Calculated properties

When orthorhombic Sr2Pd3ZnAl2Ga2 (space group I2_12_12_1, No. 24) is calculated with BEEF-vdW, the theoretical bandgap energy is 0.00 eV.

We ran PBEsol on the Hg_Al defect (next to 6 Al and 6 Co) in hexagonal Co2Al5 (space group P6_3/mmc, No. 194) (1/20 substitution) and found that its electronic DOS in a window of about ±0.4 eV centered on the Fermi energy is 0.357 states/eV per atom.